Formula & Space group & System & Theory & Remark & Result \\
\hline
SrAuSn2 & Cmcm & - & DFT (PBEsol) & - & D(E) averaged from about 0.2 eV below to about 0.2 eV above E$_F$ 0.350 states/eV per atom \\
β-CoGa & - & - & DFT (PBEsol) & - & D(E) averaged from about 0.2 eV below to about 0.2 eV above E$_F$ 0.705 states/eV per atom; average band velocity magnitude at E$_F$ 2.647 10⁵ m/s \\
PtPd$_2$NiGe$_4$ (platinum palladium nickel germanide) & Pm, No. 6 & +3% uniaxial strain parallel to [001] & WC & - & D(E) averaged from about 0.2 eV below to about 0.2 eV above E$_F$ 0.331 states/eV per atom; strain energy E$_s$ 4.864 meV per atom; stress along the uniaxial loading direction (positive for tension) 3.099 GPa \\
Y-Pt-Pd-Al compound Y$_2$Pt$_3$PdAl$_2$ & P3m1, No. 156 & -1.5% uniaxial strain parallel to [0001] & r2SCAN meta-GGA & - & D(E) averaged from about 0.2 eV below to about 0.2 eV above E$_F$ 0.517 states/eV per atom; strain energy E$_s$ 1.658 meV per atom; stress along the uniaxial loading direction (positive for tension) -1.884 GPa \\
molybdenum diarsenide (MoAs$_2$) & Cmc2$_1$, No. 36 & (001) plane strained biaxially by -1% & DFT (PBEsol) & - & D(E) averaged from about 0.2 eV below to about 0.2 eV above E$_F$ 0.196 states/eV per atom; strain energy E$_s$ 3.258 meV per atom; average in-plane stress (tensile positive) -3.071 GPa \\
Ti$_2$MnPd$_2$CoAl$_2$ & P$\bar{4}$m2, No. 115 & - & r2SCAN meta-GGA & - & D(E) averaged from about 0.2 eV below to about 0.2 eV above E$_F$ 0.374 states/eV per atom; DOS spin polarization near E$_F$ 19.11 % \\
Nb-Pb compound Nb$_5$Pb & Cmmm, No. 65 & (010) plane strained biaxially by +1% & v2-sregTM & - & D(E) averaged from about 0.2 eV below to about 0.2 eV above E$_F$ 0.854 states/eV per atom \\
U-Co-Ga compound UCoGa & P$\bar{6}$2m, No. 189 & - & r2SCAN meta-GGA & doubtful & D(E) averaged from about 0.2 eV below to about 0.2 eV above E$_F$ 0.725 states/eV per atom; DOS spin polarization near E$_F$ 9.65 %; Voigt–Reuss–Hill shear modulus 52.45 GPa; VRH Young's modulus 137.7 GPa; elastic stiffness constant C$_{11}$ 165.0 GPa; elastic stiffness constant C$_{12}$ 86.02 GPa \\
CoNi4Au3 & Cmmm & - & r2SCAN+rVV10 & - & D(E) averaged from about 0.2 eV below to about 0.2 eV above E$_F$ 1.099 states/eV per atom; DOS spin polarization near E$_F$ -73.63 %; maximum site-projected spin moment 2.158 μ_B \\
NbSn2S5Se & P3m1 & -2.25% uniaxial strain along [11-20] & HSE06 hybrid DFT & - & D(E) averaged from about 0.2 eV below to about 0.2 eV above E$_F$ 0.186 states/eV per atom \\
W-Ru-Co compound WRuCo & P6$_3$/mmc, No. 194 & - & LAK & - & D(E) averaged from about 0.2 eV below to about 0.2 eV above E$_F$ 0.498 states/eV per atom \\
HfWSe$_4$ (hafnium tungsten selenide) & P2/m, No. 10 & (001) plane strained biaxially by +2.25% & HSE06 hybrid DFT & - & D(E) averaged from about 0.2 eV below to about 0.2 eV above E$_F$ 0.482 states/eV per atom \\